DFT results

* bare Mo(110), surface Mo atom (bonded to 10 Mo, and to C of the adsorbate; level with the adsorbate-free surface's top heavy atom; one of 2 alike) beside reacted GaEt3 (split into C4H10Ga (on Mo) and C2H5 (on Mo)), coverage 0.89 per nm²: r2SCAN on r2SCAN+rVV10 geometries (remark: other products may be lower) ground-state q_Bader(Mo) 0.10 e, Bader charge of Mo with the core hole (hole charge included) -0.33 e
* isolated system of one neutral lithium atom and one neutral germanium atom, lowest-energy electronic solution found, head-on encounter, energy as ECM: scalar-relativistic CCSD(T) (remark: not checked against measurements) distance of closest approach at 1 eV 1.652 Å, distance of closest approach at 3 eV 1.506 Å, distance of closest approach at 10 eV 1.201 Å, distance of closest approach at 30 eV 0.910 Å, distance of closest approach at 100 eV 0.654 Å, distance of closest approach at 300 eV 0.4502 Å
* cubic BeTi [Pm-3m, cubic]: GGA-PBEsol a-axis lattice constant 2.906 Å [measured: a = 2.94 Å (B2, CsCl type, metastable phase, approximate stoichiometry)]
* clean RuAl(110), C atom (bonded to H, 2 C and Ru; C-C 1.44 to 1.46 Å, C-Ru 2.12 Å; one of 2 alike) of intact adsorbed Ru(EtCp)2, 1.00 nm⁻² coverage: r2SCAN on r2SCAN+rVV10 geometries (remark: partly dissociated, with a bond stretched by over 18%; at best metastable, as a reacted form is lower) ground-state q_Bader(C) -0.13 e, Bader charge of C with the core hole (hole charge included) -1.17 e, gain in QTAIM electron population of the adsorbate due to the core hole (exaggerates the charge transfer) 0.88
* Si-doped GaN (P63mc, 6.25% of N sites substituted, 2.7×10²¹ cm⁻³), non-SOC calculation, ordered array of neutral impurities, host at its undoped r2SCAN lattice constants: HSE06 on r2SCAN geometries (remark: not checked against measurements; the valence band edge is ill-defined) computed mean energy of the second-lowest majority-spin impurity band in the gap (above the valence band edge) 0.82 eV, computed bottom of the second-lowest majority-spin impurity band in the gap (above the valence band edge) 0.54 eV, computed top of the second-lowest majority-spin impurity band in the gap (above the valence band edge) 1.88 eV, filling of the second-lowest majority-spin impurity band in the gap 94 %, share on Si of the second-lowest majority-spin impurity band in the gap 25 %, projected weight on the silicon dopant's neighbours of the second-lowest majority-spin impurity band in the band gap 29 %
* cubic TiN [Fm-3m, cubic], shear plane (001), shear direction [110], remaining stresses zero: GGA-PBEsol Cauchy shear stress τ under 21% shear deformation 32.4 GPa, Cauchy shear stress τ under 24.5% shear deformation 35.2 GPa, Cauchy shear stress τ under 28% shear deformation 36.3 GPa, Cauchy shear stress τ under 31.5% shear deformation 35.8 GPa, Cauchy shear stress τ under 35% shear deformation 33.6 GPa
* aqueous-phase silicon–oxygen bond scission by HF2⁻ in silicon oxynitride modeled as the Si(OSiH3)2(NH2)-OSiH3 cluster, 1 M etchant, 3 more waters treated explicitly, associative channel: LC-ωPBE-D3(BJ)/SMD//B3LYP-D4 (remark: this method missed its lab check; in ωB97M-V/SMD it lies below a neighboring minimum, so is no barrier from that side) G(TS1) − G(separated reactants) for Si–F formation at 25 °C 43.6 kJ/mol
* thermal ALD of rhodium films on Rh(111) from Rh(CH2CHCH2)(CO)2, with HCOOH as the second reactant, doses: 10 Pa for 2 s then 100 Pa for 10 s, with 5 s purges: a mean-field microkinetic model on RPBE//rev-vdW-DF2 (worse than guessing on published processes) (remark: this model missed its lab check; the model has no sink for the precursor's carbon, so any that stays limits growth; no growth of Rh, with solid C favoured; that may be false, as this functional puts deposition too far uphill) net GPC (Rh, 100 °C) 0.00 atoms/nm²
* appearance of F⁺ from gaseous TaF2Cl2 under electron impact (co-products: TaFCl2 + 2 e⁻): ωB97M-V//ωB97X-D3(BJ) (remark: not checked against measurements; a ground state's spin is unsure; spin-contaminated) reaction threshold energy from thermochemistry at 0 K 23.20 eV
* a-InGaZnO (In:Ga:Zn = 1:3:2), Zn atom (neighbours O at 1.86, 1.93 and 1.95 Å; nearest metal Ga at 2.91 Å; 3.51 Å from the defect) at interstitial H (charge +1; as a hydroxyl; nearest metals Ga at 2.4 Å, Ga at 2.5 Å, Ga at 2.5 Å, Ga at 2.7 Å and In at 3.2 Å): LAK ΔSCF on r2SCAN geometries (remark: not checked against measurements; a learned potential made the glass; without the cell's charged background, about 0.2 eV higher per unit of positive charge) Zn 2p core-level shift (CLS) from the mean Zn binding energy in the pristine film 0.83 eV
* gaseous GeOI, name: iodooxogermanium: ωB97M-V//ωB97X-D3(BJ) (remark: not checked against measurements; spin-contaminated) vertical IE 9.65 eV
* OH-covered monoclinic HfO2(-111) (2.3 terminal OH nm⁻², 2.3 bridging OH nm⁻²), band of the bend of OH bonded to two Hf (the highest in wavenumber of 4 such; one mode per cell) at the reacting site after the step O-H* + SiMe3(NMe2) → O-SiMe3* + HNMe2, A_cell = 1.3 nm²: r2SCAN+rVV10 (remark: not checked against measurements; the product may have lower forms) IR intensity per cell with the field normal to the surface 1.8 km/mol
* zincblende SiGe, substitutional nitrogen impurity at the silicon site (NSi), ordered-alloy cell, spin magnetization 1 μB with defect charge 0 and 0 μB with defect charge -1, defect charge -1 taken in a metastable atomic arrangement: DD-r2SCAN (remark: the same atoms are lower as another defect; such values missed their lab check) PL FWHM (0 K, electron capture, initial charge 0) 0.07 eV, free-to-bound emission linewidth at 0 K (hole capture in charge state -1) 0.07 eV
* isolated system of one neutral boron atom and one neutral silver atom, for the lowest-energy unrestricted determinant found: scalar-relativistic Hartree-Fock (remark: unlike r2SCAN's) number of unpaired electrons (nα − nβ) at r = 1.2 Å 2, number of unpaired electrons (nα − nβ) at r = 1.3 Å 2, number of unpaired electrons (nα − nβ) at r = 1.4 Å 2, number of unpaired electrons (nα − nβ) at r = 1.5 Å 2, number of unpaired electrons (nα − nβ) at r = 1.6 Å 2, number of unpaired electrons (nα − nβ) at r = 1.8 Å 2
* amorphous InGaZnO4 of low density (5.53 g/cm³), O atom (bonded to 2 In, 1 Ga and 1 Zn; 2.68 Å from the defect) at an O vacancy holding two H (charge +2; as one H on metal and a hydroxyl; the missing O was bonded to 2 In and 2 Zn; nearest metals In at 1.9 Å, In at 2.1 Å, Zn at 2.4 Å, Zn at 3.1 Å and Ga at 3.6 Å): HSE06 on r2SCAN geometries (remark: such values missed their lab check; a learned potential made the glass) NQCC C_Q for ¹⁷O -3.13 MHz
* OH-terminated 4H-SiC(0001) (one OH per surface Si atom), reaction O-H* + Hf(NMe2)4 → O-Hf(NMe2)3* + HNMe2 (with further changes of bonds; Hf(NMe2)4 = tetrakis(dimethylamido)hafnium), slab cell with a surface area of 0.98 nm²: rev-vdW-DF2//r2SCAN+rVV10 (remark: not checked against measurements; includes a surface proton's move; on the hexagonally stacked one of this polytype's two terraces) E(separated products) − E(separated reactants), with the surface annealed -2.78 eV
* fluorine-on-oxygen substitutional defect in amorphous indium-gallium-zinc oxide (In:Ga:Zn molar ratio of 3:2:1), O site originally coordinated by two Ga (1.88, 1.89 Å) and two In (2.25, 2.29 Å), Fermi level at the CBM, relative to ½F2 and ½O2: HSE06 (relaxed in HSE06) (remark: a learned potential made the glass; not checked against measurements; one site in one model; includes a lasting rearrangement of the glass) charged-state formation energy (q = -1) 0.75 eV
* polar orthorhombic (Pca21) HfO2 with Er on 12.5% of the cation sites and compensating vacancies on 3.12% of the O sites, stress-free, one quasi-random Hf28Er4O62 cell, uniform polarization reversal through the tetragonal structure: r2SCAN+rVV10 (remark: 4f levels left out) volume per cation at the transition state 33.63 Å3, computed Eg (at the transition state) 4.51 eV
* corundum (Al2O3), substitutional molybdenum impurity at the aluminum site (MoAl), in the q = +3 charge state: HSE on-site force constant of Mo along the softest direction 38.3 eV/Å², on-site force constant of Mo along the intermediate principal axis 46.6 eV/Å², Mo self-force constant along the stiffest principal axis 46.6 eV/Å²
* amorphous In-Ga-Zn oxide (In:Ga:Zn = 4:2:3), Ga atom (bonded to 4 O; 3.08 Å from the defect) at interstitial H (charge +1; as a hydroxyl; nearest metals Zn at 2.3 Å, Zn at 2.4 Å, In at 2.7 Å, In at 2.8 Å and Ga at 2.9 Å): LAK on r2SCAN geometries (remark: such values missed their lab check; a learned potential made the glass; the structure isn't a minimum in HSE06; includes a lasting rearrangement of the glass; the sign means little, as η is near 1) ⁷¹Ga quadrupole coupling constant (C_Q) -19.7 MHz
* w-GaN:Er with Er at 4.17% of cation sites, zero pressure, one Ga46Er2N48 SQS: DFT-LDA (remark: not checked against measurements) kt2 (electromechanical coupling) 2.2 %
* hydroxylated monoclinic ZrO2(-111), with 4.5 bridging OH per nm², ethanol adsorbed, 1.33 nm² cell: transition-state theory on optB88-vdW//r2SCAN+rVV10 (remark: not checked against measurements; includes a rearrangement of the surface) Arrhenius activation energy for molecular desorption (250 °C) 1.26 eV, log10 of the molecular desorption rate constant in s⁻¹ at 150 °C 2.1, log10 of the molecular desorption rate constant in s⁻¹ at 250 °C 5.0, log10 of the molecular desorption rate constant in s⁻¹ at 350 °C 6.9, log10 of the molecular desorption rate constant in s⁻¹ at 450 °C 8.3
* tetragonal AlTi [P4/mmm, tetragonal], V_Al–P complex, P with 8 Ti and 4 Al neighbors: r²SCAN (remark: run without spin, though r2SCAN would give the crystal moments) minimum P-Ti distance 2.77 Å, minimum P-Al distance 2.87 Å, P offset from the closest perfect-lattice Al position (a vacancy) 0.00 Å
* wurtzite GaN alloyed with Ca and Ti at 16.7% and 16.7% of the cation sites, respectively, film orientation (0001), -2% biaxial strain, single quasi-random Ga32Ca8Ti8N48 supercell, mono-domain: r2SCAN+rVV10 (remark: this method missed its lab check) substrate-clamped piezoelectric constant d33,f in the out-of-plane direction 2.76 pm/V
* amorphous gallium zinc oxide with an atomic Ga:Zn ratio of 1:1, Zn atom (neighbours O at 1.94, 2.02, 2.03 and 2.11 Å; H at 1.89 Å; nearest metal Zn at 2.80 Å; 1.89 Å from the defect) at interstitial H (charge 0; as H on metal; nearest metals Zn at 1.8 Å, Zn at 1.9 Å, Ga at 2.5 Å, Ga at 3.2 Å and Zn at 3.5 Å): LAK on r2SCAN geometries (remark: a learned potential made the glass; the structure isn't a minimum in HSE06; the isotropic part lacks core polarization; this form is never the stable one in HSE06) zinc-67 isotropic hyperfine constant -27.1 MHz, smallest-magnitude principal value of the ⁶⁷Zn hyperfine tensor -17.8 MHz, ⁶⁷Zn HFC tensor principal value of intermediate magnitude -27.2 MHz, largest-magnitude principal value of the ⁶⁷Zn hyperfine tensor -36.4 MHz
* Si(100)-(2×1) with one H on each dimer atom and adsorbed SiH3(NiPr2), undissociated, 0.85 molecules/nm²: r2SCAN+rVV10 total Bader charge summed over the adsorbate atoms, net of nuclear charge -0.01 e, VL shift upon adsorption -0.30 eV
* clean RhAl(110) surface (CsCl-type structure), slab supercell with a 100 Å² surface area per side: PBEsol + Boltzmann transport (remark: the same calculation in r2SCAN missed its lab check on pure metals) diffusivity of surface scattering, 1 - p (0 if perfectly specular) 0.102, Δρ·d per surface, thick-film limit, averaged over current directions 2.83 μΩ cm nm, resistivity increase due to surface scattering times film thickness, per surface, for thick films carrying current along [001] 1.80 μΩ cm nm, resistivity increase due to surface scattering times film thickness, per surface, for thick films carrying current along [1-10] 3.82 μΩ cm nm, diffuse scattering fraction 1 - p before relaxation (0 for specular scattering) 0.098, thickness-normalized surface resistivity contribution, Δρ·t per surface, thick film, hypothetical perfectly diffuse surface 27.70 μΩ cm nm
* the gas-phase dissociative electron attachment e⁻ + GaCl2Br → GaClBr⁻ + Cl: B2GP-PLYP-D3(BJ)//ωB97X-D3(BJ) (remark: not checked against measurements) reaction threshold energy from thermochemistry at 0 K 1.00 eV
* wet-chemical oxidation of the Si-H bond in a Si(SiH3)(SnH3)(OH)-H cluster representing SiGeSn by aqueous HO2⁻, explicit solvation by 3 extra waters, 1 molar etchant, oxidation in more than one elementary step: ωB97M-V/SMD//B3LYP-D4 (remark: this method missed its lab check; probably too high, as this functional overestimates saddles with a long O-O bond) Gibbs energy of the second transition state relative to the separated reactants (H-O forms, Si-H breaks, O-O breaks and 2 H transfers, 25 °C) 62.6 kJ/mol
* w-ZnO:Ca with Ca at 33.3% of cation sites, zero pressure, one Zn32Ca16O48 SQS: DFT-LDA (remark: not checked against measurements) kt2 (electromechanical coupling) 22.9 %
* gaseous TaI2, name: tantalum diiodide: r2SCAN-D4//ωB97X-D3(BJ) (remark: not checked against measurements; a ground state's spin is unsure) vertical IE 7.47 eV, adiabatic ionisation potential (AIP) 7.27 eV, adiabatic electron affinity EA_ad 1.54 eV
* interstitial Ru atom in borosilicate glass with a B:Si ratio of 4:15, charge state q = +1, electron chemical potential at midgap, average over the cells' most stable sites: DD-PBE0 on r2SCAN geometries (remark: not checked against measurements; the glass is a bond-switching model) solution energy (atomic Ru reference) -1.82 eV